Computed values

We ran r2SCAN+rVV10 on Ca₂P₂Se₆ (P2₁/c, monoclinic) and found that its LTC in the direction of easiest heat flow at 300 K from the phonon Boltzmann equation at the r2SCAN level is 1.24 W m-1 K-1.

When the (1-11) surface of CeHf3O8 (P1) is calculated with r²SCAN, the E_surf is 1.27 J/m².

When the (100) surface of Ta2MnB2 (P4/mbm) is calculated with r2SCAN+rVV10, the E_surf is 3.53 J/m².

When Zr₄TiSiSb₂ (I4/mcm, tetragonal) is calculated with r²SCAN, the volume per atom is 20.2 Å^3/atom.

When RuSb₄ (C2/m, monoclinic) is calculated with Boltzmann equation in r2SCAN, the r2SCAN BTE coherent share of κ_lat at 300 K is 0.27 % and the mean relative phonon linewidth at 300 K (BTE, r2SCAN) is 0.41 %.

We ran r2SCAN+rVV10 on La₃Ni₄ (Cmcm, orthorhombic) and found that its shear modulus is 21 GPa and its elastic modulus (E) is 59 GPa.

When the (110) surface of Tl2CdSnS4 (I-42m) is calculated with r2SCAN+rVV10, the ionization potential is 4.84 eV.

When Sc₁₀In₃Te₃ (P6̄2m, hexagonal) is calculated with r²SCAN, the bulk modulus B0 is 73 GPa.